Computed values

compound; space group; theory; formation enthalpy [eV/atom]
BiThTe; P4/nmm; DFT-r2SCAN; -1.07
AlC4NSi4; Pmn2_1; r2SCAN+rVV10; -0.58
Ca6GeO8; Fm-3m; DFT-r2SCAN; -2.95
BaN2Ta; P4/nmm; DFT-r2SCAN; -1.18
As2CuLuZn; P3m1; DFT-r2SCAN; -0.75
AsSc2Te; P6_3/mmc; DFT-PBEsol; -1.41
Ba2FO4RbSi; I4/mcm; DFT-r2SCAN; -3.14
Ba3GaN3; R-3c; DFT-r2SCAN; -0.63